* thallium lead vanadium fluoride (Tl₂PbV₃F₁₂) [C2/m, monoclinic]: DFT-HSE06 computed band gap E_g 0.0 eV